Calculated properties

Compound  Symmetry  System  Functional  Remark  Result
NaKSe  R-3m  -  PBEsol+D3  -  calculated bandgap 1.61 eV
HIrS2  R3m  -  r2SCAN meta-GGA  -  directionally averaged hole effective mass (harmonic mean) 0.956 mₑ
Nb3C2  R3m  -  PET-OMAD-S (machine-learned potential)  -  elastic stiffness constant C44 9.23 GPa; Poisson's ratio (Hill) 0.405; polycrystalline longitudinal elastic wave velocity vl 5.779 km s⁻¹; transverse wave speed cT in a polycrystalline solid 2.307 km s⁻¹; Debye temperature derived from elastic moduli 332.8 K
Hf2Ta2CN  Cmmm  -  PET-OMAD-S (machine-learned potential)  -  volume 14.5 Å3/atom
AlGa2NAs2  Imm2  +0.75% uniaxial strain along [100]  GAM  -  E(ε) − E(0) 0.444 meV atom⁻¹; uniaxial stress σ (positive in tension) 1.057 GPa
NaSr2CsCl6  R3  -  DFT (PBEsol)  -  lowest q = 0 optical phonon frequency ν_opt (minus sign if imaginary) 37.29 cm-1; average high-frequency dielectric constant 2.612; n_avg (long-wavelength limit, mean over directions) 1.616; Δn (ne − no) -0.007
beta-SnTe  -  +2% uniaxial strain along [110]  DFT (PBEsol)  -  E(ε) − E(0) 1.975 meV atom⁻¹; uniaxial stress σ (positive in tension) 1.102 GPa
ZrTaSeTe3  P3m1  +1% biaxial strain in the (0001) plane  HSE06+D3(BJ)  -  volume 25.2 Å3/atom
Zr2Pd3Ag  P4mm  -  DFT (PBEsol)  -  density of states within about 0.4 eV of the Fermi energy 0.445 states/eV per atom; maximum zone-centre vibrational frequency of the computational cell 205.1 cm-1
In5GaN6  P3m1  -  r2SCAN meta-GGA  -  enthalpy of formation -0.15 eV per atom
Cd2SnO4  Pbam  +2.4% shear strain between [001] and [010]  r2SCAN meta-GGA  -  lowest q = 0 optical phonon frequency ν_opt (minus sign if imaginary) 76.63 cm-1
In4AlPAs4  R3m  -1% uniaxial strain along [11-20]  PET-OMat-S (machine-learned potential)  without LO-TO splitting  highest Γ-point phonon frequency 342 cm-1